Calculated properties

| Compound | Space group | Functional | Result |
|---|---|---|---|
| Fr₃NbTeS₃ | R3m | r2SCAN+rVV10 shifted to the HSE06 gap | refractive index at long wavelengths 2.15; electronic permittivity 4.61; refractive index at 589 nm 2.31; birefringence at long wavelengths 0.058; birefringence at 589 nm 0.114; Abbe number 7.8 |
| zinc beryllium selenide ZnBeSe₂ | R3m | r2SCAN shifted to the HSE06 gap | refractive index at long wavelengths 2.40; electronic permittivity 5.77; refractive index at 589 nm 2.51; birefringence at long wavelengths 0.032; birefringence at 589 nm 0.036; Abbe number 18 |
| BaCuP₂O₇ | P1̄ | r2SCAN shifted to the HSE06 gap | refractive index at long wavelengths 1.67; electronic permittivity 2.80; refractive index at 589 nm 1.69; birefringence at long wavelengths 0.097; birefringence at 589 nm 0.113; Abbe number 51 |
| Pr(NH₂SO₃)₃·2H₂O | P1̄ | r2SCAN+rVV10 shifted to the HSE06 gap | refractive index at long wavelengths 1.60; electronic permittivity 2.57; refractive index at 589 nm 1.61; birefringence at long wavelengths 0.026; birefringence at 589 nm 0.027; Abbe number 75 |
| strontium niobium oxide SrNb₂O₆ | P2₁/c | r2SCAN shifted to the HSE06 gap | refractive index at long wavelengths 2.13; electronic permittivity 4.55; refractive index at 589 nm 2.19; birefringence at long wavelengths 0.103; birefringence at 589 nm 0.122; Abbe number 26 |
| C₉H₁₀AgNO₃ | P2₁ | r2SCAN+rVV10 shifted to the HSE06 gap | refractive index at long wavelengths 1.76; electronic permittivity 3.11; refractive index at 589 nm 1.80; birefringence at long wavelengths 0.193; birefringence at 589 nm 0.216; Abbe number 26 |
| strontium gadolinium tungsten oxide Sr₂GdWO₆ | C2/m | r2SCAN+U shifted to the HSE06 gap | refractive index at long wavelengths 2.14; electronic permittivity 4.58; refractive index at 589 nm 2.23; birefringence at long wavelengths 0.044; birefringence at 589 nm 0.081; onset of direct absorption at 1 per μm 2.63 eV |
| cesium sodium arsenide Cs₂NaAs | P6₃/mmc | r2SCAN+rVV10 shifted to the HSE06 gap | refractive index at long wavelengths 2.64; electronic permittivity 6.99; refractive index at 589 nm 3.39; birefringence at long wavelengths 0.078; birefringence at 589 nm 0.028; onset of direct absorption at 1 per μm 1.28 eV |
| cesium platinum neptunium oxide Cs₂PtNpO₆ | I4/mmm | r2SCAN shifted to the HSE06 gap | refractive index at long wavelengths 2.32; electronic permittivity 5.36; refractive index at 589 nm 3.09; birefringence at long wavelengths 0.671; birefringence at 589 nm 1.798; onset of direct absorption at 1 per μm 2.04 eV |
| tantalum cobalt antimonide Ta₄Co₅Sb₅ | I4̄ | r2SCAN shifted to the HSE06 gap | refractive index at long wavelengths 4.06; electronic permittivity 16.5; refractive index at 589 nm 5.33; birefringence at long wavelengths 0.014; birefringence at 589 nm 0.023; onset of direct absorption at 1 per μm 1.95 eV |
| Mn(BH₄)₂ | P4̄n2 | r2SCAN shifted to the HSE06 gap | refractive index at long wavelengths 1.70; electronic permittivity 2.90; refractive index at 589 nm 1.73; birefringence at long wavelengths 0.023; birefringence at 589 nm 0.025; Abbe number 39 |
| C₁₂H₈Hg₂I₄N₆ | P1̄ | r2SCAN+rVV10 shifted to the HSE06 gap | refractive index at long wavelengths 2.09; electronic permittivity 4.35; refractive index at 589 nm 2.37; birefringence at long wavelengths 0.362; birefringence at 589 nm 0.421; onset of direct absorption at 1 per μm 2.08 eV |
| C₈H₇ClO₂ | P2₁/c | r2SCAN+rVV10 shifted to the HSE06 gap | refractive index at long wavelengths 1.73; electronic permittivity 2.98; refractive index at 589 nm 1.76; birefringence at long wavelengths 0.253; birefringence at 589 nm 0.281; Abbe number 29 |
| Hf2ON2 | P1 | r2SCAN shifted to the HSE06 gap | refractive index at long wavelengths 2.47; electronic permittivity 6.10; refractive index at 589 nm 2.56; birefringence at long wavelengths 0.022; birefringence at 589 nm 0.027; Abbe number 21 |
| KLaTeS | R3m | r2SCAN+rVV10 shifted to the HSE06 gap | refractive index at long wavelengths 2.33; electronic permittivity 5.43; refractive index at 589 nm 2.54; birefringence at long wavelengths 0.131; birefringence at 589 nm 0.215; onset of direct absorption at 1 per μm 2.89 eV |
| C₂₈H₃₈Cl₂Cu₂N₂P₂PtS₂ | P1̄ | r2SCAN+rVV10 shifted to the HSE06 gap | refractive index at long wavelengths 1.85; electronic permittivity 3.43; refractive index at 589 nm 1.94; birefringence at long wavelengths 0.322; birefringence at 589 nm 0.428; Abbe number 11 |